DFT results

- amorphous InGaZnO4 of low density (5.24 g/cm³), Ga atom (bonded to 4 O; 2.99 Å from the defect) at interstitial H (charge -1; as H on metal; nearest metals Ga at 1.6 Å, Zn at 1.8 Å, Ga at 3.0 Å, Zn at 3.2 Å and Ga at 3.3 Å): HSE06 on r²SCAN geometries (remark: such values missed their lab check; a learned potential made the glass; usually not the lowest form at this charge) ⁷¹Ga quadrupole coupling C_Q (eQV_zz/h) 19.9 MHz